We ran r2SCAN meta-GGA on BaCaMgTe3 (No. 160) and found that its bulk modulus is 32 GPa.

When RbNaMgCl4 (No. 62) is calculated with r2SCAN meta-GGA, the bulk modulus is 14 GPa.

When KTeOF3 (No. 4) is calculated with r2SCAN meta-GGA, the bulk modulus is 17 GPa.

When HfNbP (No. 62) is calculated with r2SCAN meta-GGA, the bulk modulus is 186 GPa.

We ran r2SCAN meta-GGA on K3TeSeSBr (No. 6) and found that its bulk modulus is 16 GPa.

When Ba2SrC6F5 (No. 187) is calculated with r2SCAN meta-GGA, the bulk modulus is 109 GPa.

When Rb2W3Mo3Te3Se3 (No. 174) is calculated with r2SCAN meta-GGA, the bulk modulus is 30 GPa.

We ran r2SCAN meta-GGA on FeCo2Be (Fm-3m) and found that its bulk modulus is 196 GPa.

We ran r2SCAN meta-GGA on CoBeAl3 (Cmcm) and found that its bulk modulus is 122 GPa.

When InGa12AlN14 (No. 146) is calculated with r2SCAN meta-GGA, the bulk modulus is 192 GPa.

We ran r2SCAN+rVV10 on Ag2Mg2CdTe4 (No. 164) and found that its bulk modulus is 55 GPa.

We ran r2SCAN+rVV10 on CdGeSe3 (C222) and found that its bulk modulus is 33 GPa.